| crystal | case | theory | remark | result |
|---|---|---|---|---|
| reaction Ir(CH2CHCHCH2)(Cp)* → Ir(cyclo[CCHCHCHCH])(CH2CHCHCH2)* + H* on Ir(111) precovered with 5.6 NH per nm² | 1.61 nm² cell | optB88-vdW//rev-vdW-DF2 | the same calculation in rev-vdW-DF2 missed its lab check on clean surfaces' barriers; the layer rearranges into a lower form than its reference; the layer has a lower arrangement that the search missed; counts from the reactant's rearranged layer; the top may be too high, as its layer is in a higher form than the reactant's; the search may have missed a lower arrangement of the layer | activation energy (E_a) relative to the adsorbed reactant state 0.78 eV |
| conversion of surface-bound AlH(N(CH3)2) to surface-bound Al(N(CH3)2) plus one H adatom on the aluminum/ruthenium-terminated (110) face of RuAl | - | optB88-vdW//rev-vdW-DF2 | the same calculation in rev-vdW-DF2 missed its lab check; the top lies below the separated reactants or products | activation energy (E_a) relative to the adsorbed reactant state 0.07 eV |
| BH3* → BH2* + H* on Rh(111) with 2.5 nm⁻² of preadsorbed N,N'-dimethylacetamidinate | 1.57 nm² cell, Me-amd: N,N'-dimethylacetamidinate | optB88-vdW//rev-vdW-DF2 | the same calculation in rev-vdW-DF2 missed its lab check on clean surfaces' barriers | activation energy (E_a) relative to the adsorbed reactant state 0.12 eV; reverse activation barrier from the separately adsorbed products 0.25 eV |
| reaction RuCp2* → Ru(cyclo[CCHCHCHCH])(Cp)* + H* on Ru(10-15) precovered with 8.9 NH per nm² | 1.69 nm² cell | rev-vdW-DF2 | this method missed its lab check on clean surfaces' barriers | activation energy (E_a) relative to the adsorbed reactant state 0.64 eV |
| CH2CNCCH* fragmentation step giving CHCN* + CH2C* on a CoSi2(110) slab with an Co/Si mixed termination | - | rev-vdW-DF2 | this method missed its lab check; the barrier may be far too high, as the path may not begin at the reactant's lowest pose | activation energy (E_a) relative to the adsorbed reactant state 1.58 eV; transition-state energy relative to the gas-phase reactant -2.55 eV |
| the reaction AlI* → Al* + I* on Al/Co-terminated CoAl(110) precovered with 6.6 O per nm² | 0.91 nm² cell | optB88-vdW//rev-vdW-DF2 | the same calculation in rev-vdW-DF2 missed its lab check on clean surfaces' barriers | activation energy (E_a) relative to the adsorbed reactant state 0.83 eV; reverse activation barrier from the separately adsorbed products 0.42 eV |
| H loss from SiHCl3* to give SiCl3* and H* on the Si-terminated (112) facet of tetragonal-phase MoSi2 already carrying 16.9 F adatoms per nm² | 1.24 nm² cell | rev-vdW-DF2 | this method missed its lab check on clean surfaces' barriers; the surface itself rearranges; the layer has a lower arrangement that the search missed; the layer rearranges into a higher form than its reference, and a lower one may exist; may include a further rebuilding of the surface; further bonds break past the saddle | activation energy (E_a) relative to the adsorbed reactant state 3.42 eV |
| the reaction SiCl2CH2CHCH2* → SiClCH2CHCH2* + Cl* on Ni/Si-terminated NiSi(010) (axes b < a < c) | - | rev-vdW-DF2 | this method missed its lab check | activation energy (E_a) relative to the adsorbed reactant state 0.28 eV |